DFT results

compound & case & theory & remark & change in the vacuum level from the unmodified surface, with potentials aligned deep in the slab [eV] \\
\hline
hydroxyl-terminated bixbyite Y$_{2}$O$_{3}$(111) (3.1 bridging OH nm⁻²) with an additional 0.5 HCl nm⁻² adsorbed & surface unit cell of 1.94 nm² & rev-vdW-DF2//r2SCAN+rVV10 & - & 0.28 \\
initially bare tetragonal SrTiO3(001), SrO-ended, after replacing 7.4 O per nm² by 2 F each & 1.21 nm² cell & RPBE//r2SCAN+rVV10 & a rebuilt layer, which a real surface needn't reach & 2.75 \\
initially clean amorphous Al$_{2}$O$_{3}$ with 0.9 O atoms per nm² each replaced by 2 Br & surface unit cell of 1.11 nm² & rev-vdW-DF2//r2SCAN+rVV10 & a rebuilt layer, which a real surface needn't reach; one patch of a glass that a learned potential made & 0.58 \\
hydroxylated monoclinic ZrO2(001), with 7.5 bridging OH per nm², after adsorbing 0.9 HCl per nm² & 1.07 nm² cell & r2SCAN+rVV10 & - & 0.06 \\
initially adsorbate-free β-Si$_{3}$N$_{4}$(0001) surface in a rearranged configuration, at an adsorbed HF loading of 6.0/nm² & surface unit cell of 1.50 nm² & rev-vdW-DF2//r2SCAN+rVV10 & a rebuilt layer, which a real surface needn't reach & -0.34 \\
diamond(111), with one H on each top C atom, after replacing 13.7 H per nm² by Cl & surface unit cell of 0.88 nm² & rev-vdW-DF2//r2SCAN+rVV10 & r2SCAN+rVV10 missed its lab check on level shifts; this coverage is unstable against its neighbours, or a lower structure was missed & 3.16 \\
initially clean (10$\bar{1}$0) facet of wurtzite-phase ZnO with HCl adsorbed to an areal density of 3.0 × 10¹⁴ cm⁻² & surface unit cell of 1.34 nm² & r2SCAN+rVV10 & - & 0.42 \\
clean 4H-SiC(11$\bar{2}$0) after uptake of 0.9 HF/nm² & surface unit cell of 1.07 nm² & RPBE//r2SCAN+rVV10 & r2SCAN+rVV10 missed its lab check on level shifts & 0.05 \\
amorphous Si$_{2}$N$_{2}$O surface carrying 1.7 NH$_{2}$, 3.4 OH and 3.4 NH per nm², with 6.8 HCl per nm² adsorbed & surface unit cell of 1.18 nm² & RPBE//r2SCAN+rVV10 & a rebuilt layer, which a real surface needn't reach; one patch of a glass that a learned potential made; the starting surface has a lower form & 1.28 \\
(2×1) Ge(100) with Cl on every dimer atom, one each, after 1.6 nm⁻² of the Cl is displaced by F & surface unit cell of 1.28 nm² & RPBE//r2SCAN+rVV10 & r2SCAN+rVV10 missed its lab check on level shifts & 0.14 \\
Si$_{0.5}$Ge$_{0.5}$(100)-(2×1) with one H per dimer atom, after adsorption of 2.4 HCl per nm² & surface unit cell of 1.23 nm² & HSE06//r2SCAN+rVV10 & a rebuilt layer, which a real surface needn't reach; one random arrangement of the alloy; r2SCAN+rVV10 missed its lab check on level shifts & 0.36 \\
GaN(10$\bar{1}$0) with Ga–F and N–H capping, one per top atom, after 2.0 N per nm² have each given way to 3 F & surface unit cell of 0.99 nm² & rev-vdW-DF2//r2SCAN+rVV10 & a rebuilt layer, which a real surface needn't reach & 0.81 \\